When the (010) face of orthorhombic ZrTiNbN₃ (Imm2, No. 44) (4.4 Å thick) is calculated with rev-vdW-DF2, the work function is 3.01 eV.

When the (110) face of beta-lithium aluminide (Fd3̄m, No. 227) (4.5 Å thick) is calculated with PBEsol, the work function is 3.70 eV.

We ran BLYP on the (100) face of tetragonal Cu₂TlSe₂ (I4/mmm, No. 139) (3.8 Å thick) and found that its work function is 4.64 eV.

We ran PBE+D3(BJ) on a nanosheet of rhombohedral TiZrNTe₂ (R3m, No. 160) (1L) (remark: doubtful) and found that its work function is 4.33 eV.

We ran LDA on a nanosheet of monoclinic Ta₂WS₆ (Cm, No. 8) (1L) and found that its work function is 6.13 eV.

When the (112̄0) face of rhombohedral TaNbCN (R3m, No. 160) (9.4 Å thick) is calculated with PBEsol, the work function is 3.96 eV.

When the (112̄0) face of trigonal ordered Sn₀.₂₅Si₀.₇₅C (P3m1, No. 156) (4.8 Å thick) is calculated with PBEsol, the work function is 5.03 eV.

When the (010) face of orthorhombic Nb₂W₃ (Fmmm, No. 69) (4.5 Å thick) is calculated with PBE, the work function is 4.53 eV.

When the (100) face of tetragonal TaGa₂Al (I4̄m2, No. 119) (7.6 Å thick) is calculated with r2SCAN, the work function is 4.50 eV.

When the (111) face of L12 Pt₃Zn (Pm3̄m, No. 221) (6.7 Å thick) is calculated with r2SCAN+rVV10, the work function is 5.29 eV.

We ran PBE on the (010) surface of TiNiGe2 (Pmn21) (11.8 Å film) and found that its work function is 3.99 eV.

When the (101̄1) face of trigonal tellurium (P3₂21, No. 154) (11.6 Å thick) is calculated with PBE, the work function is 4.44 eV. In the lab, Te (hexagonal, P3121) shows a work function of 4.95 eV.

We ran PBE+D3(BJ) on a nanosheet of trigonal HfSTe (P3m1, No. 156) (1L) (remark: doubtful) and found that its work function is 4.72 eV.

When the (010) surface of YCoC2 (Amm2) (9.0 Å film) is calculated with PBE, the work function is 4.13 eV.

We ran PBE on the (010) face of monoclinic AgCuO₂ (C2/m, No. 12) (4.2 Å thick) and found that its work function is 5.19 eV.

When a nanosheet of monoclinic TiSnSSe₃ (Pm, No. 6) (3-layer) is calculated with LDA, the work function is 5.90 eV.

We ran PBE+rVV10L on the (110) face of L21 Ni₂MgSn (8.6 Å thick) and found that its work function is 4.16 eV.

We ran PBE on the (100) face of tetragonal Co₂NiSi₆ (I4/mmm, No. 139) (5.6 Å thick) and found that its work function is 4.99 eV.

We ran PBEsol on a (110)-oriented film of IrV (thickness ~8 Å, Pt replacing the outermost Ir atoms) and found that its work function is 4.89 eV.

When the (100) face of tetragonal ordered Si₁.₅Ge₀.₅C (I4̄m2, No. 119) (8.2 Å thick) is calculated with LDA, the work function is 4.64 eV.

When the (001) face of C11b tungsten silicide (7.9 Å thick) is calculated with PBE, the work function is 4.52 eV. In the lab, WSi2 (I4/mmm) shows a work function of 4.62 eV.

We ran WC on the (010) surface of TiPtNiAl3 (Amm2) (7.8 Å film) and found that its work function is 4.22 eV.

We ran revPBE on the (112̄0) face of trigonal PdNiIn₃ (P3m1, No. 156) (8.9 Å thick) and found that its work function is 4.01 eV.

When the (110) face of cubic PtInGa (F4̄3m, No. 216) (11.1 Å thick) is calculated with PBEsol, the work function is 4.45 eV.

We ran PBE on a (001) film of Ag2Al3 (about 10 Å thick (on the ordered crystal's own axes)) and found that its work function is 4.15 eV.

When the (101̄0) face of NiAs-type BiNi (P6₃/mmc, No. 194) (3.6 Å thick) is calculated with PBEsol, the work function is 4.59 eV.

We ran PBEsol on the (0001) surface of TiGe (P63/mmc) (10.1 Å film) and found that its work function is 4.66 eV.

When the (112̄0) face of hexagonal ordered FeSe₀.₅Te₀.₅ (P6̄m2, No. 187) (4.0 Å thick) is calculated with PBE, the work function is 5.08 eV.

When the (11-20) surface of TaNbC2 (R-3m) (7.9 Å film) is calculated with PBE, the work function is 4.03 eV.

We ran RPBE on the (110) face of Heusler VCo₂Si (4.0 Å thick) and found that its work function is 4.24 eV.

We ran PBEsol on the (100) face of tetragonal CaZn₂Ge₂ (P4/nmm, No. 129) (6.3 Å thick) and found that its work function is 4.21 eV.

We ran PBEsol on a (100) film of Y2Ni2Ge (about 8 Å thick (on the ordered crystal's own axes), with Co for the outermost Ni) and found that its work function is 3.59 eV.